DFT results

Compound, Space group, System, Theory, Remark, Result
RbTlO, P4/nmm, "Cl-for-O substitution (Cl_O), 1 in 8", PBEsol, -, unit-cell parameter a 5.097 angstrom; length of lattice vector c 7.244 angstrom; avg. dopant–NN distance 2.710 angstrom; relative change in volume per atom 1.479 %
CsC8(10-10) surface, P6/mmm, 4.3 Å film, PBEsol, -, surface energy per unit area 2.13 J/m²
RhAsI, P3m1, "isolated sheet, 2 layers", PBE+D3(BJ), -, nearest-neighbor distance averaged over all atoms 2.559 angstrom; average layer spacing d_avg 5.426 angstrom
Ti7Nb3Si6, P-62m, -, SCAN, doubtful: it includes the strain energy of another functional's geometry, formation energy from the elements -0.74 eV/atom
Te3Se5, Pm-3m, -, SevenNet-l3i5 (machine-learned potential), -, formation energy from the elements 0.11 eV/atom
Mn4Pt5Ni7, Cmm2, -, PET-OMat-S (machine-learned potential), -, compression modulus 167 GPa
NaLiTaNbO6, R3, -, PBE, -, formation energy from the elements -2.62 eV/atom
orthorhombic CV2(010) surface, -, 5.7 Å film, PBEsol, -, WF 3.59 eV
HfTi2VO8, P2/m, "neutral Li interstitial, 24-atom cell, from the pure elements", r²SCAN, doubtful: it includes the strain energy of another functional's geometry, formation energy -2.09 eV
Au4Pb2AsP2Sb, Cm, -, PBE, -, formation energy from the elements 0.07 eV/atom
Nb2CN(100) surface, C2/m, 20.0 Å film, PBE, -, surface energy per unit area 1.31 J/m²
Ga2SeS, P-3m1, -, HSE06@PBE, -, calculated E_g (direct) 2.006 eV
Ni6SiSe2(100) surface, I4mm, 3.5 Å film, PBE, -, density of states within about 0.2 eV of the Fermi energy 1.113 states/eV per atom
Y2ScInAlN5, Imm2, -, r²SCAN, -, atomic volume 12.5 Å^3/atom
As2Te3, C2/m, "isolated sheet, 2 layers", PBE+D3(BJ), -, cleaving energy 0.60 J/m²
TiVGe2, Pmm2, -, LDA, -, density of states within about 0.4 eV of the Fermi energy 0.726 states/eV per atom